First-principles data

According to HSE06-D3(BJ)//r²SCAN+rVV10, the etch step (*O)2SiF2 + HF(g) + H2O(g) → (*O)SiF3 + *OH + H2O(g) (HF breaking the Si-O back bond, with H2O as the proton's relay; once the site has reacted with 1 HF) on α-cristobalite SiO2(101) surface with 4.9 NH2 groups per nm² (1.63 nm² surface cell) (remark: r2SCAN+rVV10 missed its lab check on barriers; the surface is metastable, as it has a lower form) has an activation energy from the adsorbed state of 1.36 eV, a ΔE‡ measured from the separated reactants of 0.10 eV and a reverse barrier height measured from the adsorbed product state of 0.87 eV.